Calculated properties

the aqueous cleavage of the Si-O bond of SiF3-OSi(CH3)3 (a cluster model of a silylated oxide or low-k film) by water, 3 further explicit waters, in pure water, associative path; LC-ωPBE-D3(BJ)/SMD//B3LYP-D4 (remark: this method missed its lab check); Gibbs free energy barrier at 25 °C (largest rise from the reactants or any preceding minimum) 44.3 kJ mol⁻¹; lg(k/s⁻¹) per bond from Eyring theory in pure H2O at 25 °C 5.0
splitting of surface-bound SiH3CH3 into adsorbed SiH2CH3 and one hydrogen adatom on the silicon-terminated (10-12) face of TaSi2 precovered with 17.7 tantalum atoms per square nanometer, surface cell area 1.53 nm²; r2SCAN+rVV10//rev-vdW-DF2 (remark: the same calculation in rev-vdW-DF2 missed its lab check on clean surfaces' barriers; it may split as it lands; the layer has a lower arrangement that the search missed; further bonds break past the saddle); activation energy from the adsorbed reactant 0.33 eV
baddeleyite (zirconium oxide), iridium dopant on a zirconium site (Ir_Zr), charge +3, spin 2, about C1 symmetry, nucleus: Zr with 7 O at 2.04 to 2.26 Å, 3.23 Å from the atom with the most spin; PBEsol on HSE06 geometries (remark: not a gapped ground state in this method); integrated spin magnetization in the atom's Voronoi volume 0.004 electrons
corundum (aluminium oxide), sodium dopant on an aluminum site (Na_Al), spin-polarized, total moment 2 μB at charge state 0 and 1 μB at charge state -1; DD-r2SCAN; mass-weighted atomic displacement between the relaxed 0 and -1 charge states 1.54 amu^½ Å; maximum atomic displacement between charge states 0 and -1 0.15 Å